Computed values

Crystal  Functional  Dipole moment [D]  HOMO energy [eV]  Theoretical HOMO-LUMO gap [eV]  Zero-point energy [kJ/mol]  Standard entropy at 298 K [J/(mol K)]  Harmonic wavenumber of the strongest infrared band [cm-1]
gaseous InF3(PH3)  PBE0-D3(BJ)  6.39  -9.78  7.81  83.2  392  599